Computed values

| Compound | Symmetry | Case | Functional | Result |
|---|---|---|---|---|
| Pb₂AlTaO₆ (lead aluminum tantalum oxide) | Fm3̄m, No. 225 | at 4.5 GPa | hybrid DFT (HSE06) | length of lattice vector a 7.780 Å; theoretical density 10.13 g/cm3; mean nearest-neighbor separation 2.086 Å; minimum first-shell distance around Pb 2.751 Å; maximum first-shell Pb–neighbour separation r_max 2.751 Å; (V − V0)/V0 -2.206 % |
| Al₅N₂PAs₂ | R3m, No. 160 | - | PET-OMAD-S (machine-learned potential) | average volume per atom 16.9 A^3/atom |